Simulation summary

Task: estimate the r²SCAN+rVV10 result for AgSbS [Pnma].
Answer: heat of formation -0.10 eV/atom

Task: estimate the r2SCAN result for the yttrium nickel rhodium silicide YNiRh2Si2 [Imma].
Answer: heat of formation -1.01 eV/atom

Q: What does r2SCAN give for the tantalum niobium carbide TaNb4C4 [C2/m]?
A: The heat of formation is -0.68 eV/atom.

Task: estimate the PBEsol result for antiperovskite Cr3GaN [Pm-3m].
Answer: heat of formation -0.35 eV/atom

Q: What does r²SCAN+rVV10 give for Mg4ZnSe5 [P21]?
A: The heat of formation is -1.32 eV/atom.

Task: estimate the r2SCAN result for TaNb2Au [P42/mmc].
Answer: heat of formation -0.11 eV/atom

Task: estimate the r2SCAN result for ordered Mg0.4Cd0.2Zn0.4Se [Imm2].
Answer: heat of formation -1.07 eV/atom

Task: estimate the r2SCAN result for the vanadium indium carbide V2InC [P6_3/mmc].
Answer: heat of formation -0.44 eV/atom

Task: estimate the r2SCAN result for the titanium phosphide Ti3P [P4_2/n].
Answer: heat of formation -0.93 eV/atom

Task: estimate the r2SCAN result for intermetallic Ti4TaIr [C2/m].
Answer: heat of formation -0.39 eV/atom

Q: What does PBEsol give for Zr3Pd4Ge4 [Immm]?
A: The heat of formation is -0.84 eV/atom.

Q: What does r2SCAN give for Sc2Rh6B [Fm-3m]?
A: The heat of formation is -0.81 eV/atom.